formula	symmetry	method	band center of the strongest IR absorption [1/cm]	maximum IR mode intensity [km/mol]	total infrared absorption intensity [km/mol]	max. polar LO freq. [1/cm]
Na2Ba2UO2S4	P-1	DFT (r2SCAN)	680	1289	4582	727
DySI	Pmmn	r2SCAN+rVV10 and r2SCAN	247	488	923	337
SrBiO3	C2/m	DFT (r2SCAN)	436	886	5136	562
Zn(BF4)2	C2/m	r2SCAN+rVV10 and r2SCAN	956	1517	4180	1338
Sr2CoUO6	P21/c	r2SCAN+U and HSE06	535	1463	7669	684
PdSeO4	C2/c	DFT (r2SCAN)	764	780	2948	858
SrMnF6	R-3	r2SCAN+U and HSE06	595	1205	2334	710
Be2SnSiAs4	I-4	DFT (r2SCAN)	495	615	1923	552
LuCuS2	Pnma	DFT (r2SCAN)	190	475	1364	372
CdCN2	R-3m	DFT (r2SCAN)	2041	4649	5564	2218
Bi4Ta2O11	P-1	DFT (r2SCAN)	136	4288	26814	871
Sr3MoN4	C2/c	DFT (r2SCAN)	707	1207	7386	871